According to RPBE, AlAsIn2P2(11-20) surface [No. 156] (8.3 Å thick layer) has an E_vac − E_VBM of 5.13 eV.

According to r2SCAN+D4, ordered Ga0.8Al0.2P0.2As0.8(100) surface [No. 44] (8.0 Å thick layer) (remark: doubtful: it includes the strain energy of another functional's geometry) has an E_surf of 0.90 J/m².

According to PET-MAD-S 1.6 (machine-learned potential), Al4CuPt [No. 97] has an atomic volume of 15.3 Å³ per atom.

According to PBEsol, ordered TiSi0.5Ge0.5(010) surface [No. 187] (5.2 Å thick layer) has a density of states N(E) averaged over approximately EF ± 0.2 eV of 0.915 states/eV per atom.

According to r²SCAN, a neutral H_{i} center in α-quartz germanium dioxide [No. 154] (Ge-rich environment, 27 atoms per supercell) (remark: doubtful: it includes the strain energy of another functional's geometry) has a ΔEf of 1.71 eV.

According to MACE-MPA-0 (machine-learned potential), C3HfTa2(10-10) surface [No. 164] (5.5 Å thick layer) has an E_surf of 3.39 J/m².

In the lab, Si0.5Ge0.5 (alloy, amorphous) shows an optical gap of 1.45 eV (film, hydrogenated a-Si,Ge:H, about 50 at.% Ge, glow discharge, Tauc plot). At the r²SCAN level, SiGe [Cm] shows a calculated band gap of 0.71 eV.

At the PBEsol level, ordered Al0.25Ga0.75P [No. 215] shows a calculated band gap of 1.48 eV.

According to PBEsol, a Ge_{Ga} center (next to 1 Ga, 1 S and 2 Te) in a sheet of ordered GaTe0.5Se0.25S0.25 (doped with 12.5% germanium) has an electron work function of 4.01 eV.

According to PBE, the (001) surface of β-Ag2Te [P21/c] (15.5 Å film) has a mean nearest-neighbour distance of 2.827 Å, a height difference between the highest and lowest nuclei in the film of 13.28 Å and a minimum nearest-neighbour distance of 2.743 Å.

According to r²SCAN, a neutral V_{B} center (next to 2 C) in B13C2 [No. 166] (C-rich environment, 30 atoms per supercell) has a ΔEf of 0.74 eV.

According to SevenNet-l3i5 (machine-learned potential), a Pb_{Al} center in AlNbRu2 [No. 225] (1 of 8 replaced) has an energy of substitution of 3.40 eV.

According to PBEsol, an In_{Si} center (site 1 of 5) in CGe5Si5Sn [No. 6] (1 of 10 replaced) has an energy of substitution of -0.70 eV.

At the LDA level, AlB2Fe2 MAB phase(100) surface (5.8 Å thick layer) shows a density of states N(E) averaged over approximately EF ± 0.2 eV of 0.824 states/eV per atom, a spin polarization around the Fermi energy of -32.37 % and a max. atomic spin moment ms of 1.675 Bohr magnetons.

According to PBE, Ge2NiPd(100) surface [No. 31] (7.0 Å thick layer) (remark: doubtful: it includes the strain energy of another functional's geometry) has an E_surf of 1.21 J/m².

According to PBE, a neutral O interstitial in rock-salt InN [Fm-3m] (32-atom cell, N-rich) (remark: doubtful: it includes the strain energy of another functional's geometry) has a ΔEf of 0.82 eV.